Computed values

- WMoO₆ in P4/mmm: DFT (r2SCAN) (remark: doubtful: it includes the strain energy of another functional's geometry) formation enthalpy -2.1 eV atom⁻¹
- Sn₃Ge₃P₅N₃ in P-6: vdW-DF (remark: doubtful: it includes the strain energy of another functional's geometry) formation enthalpy 0.5 eV atom⁻¹
- Li₂H₂PCl in Amm2: PBE+D3(BJ) formation enthalpy -0.7 eV atom⁻¹
- SiSn in Cm: DFT-PBE formation enthalpy 0.2 eV atom⁻¹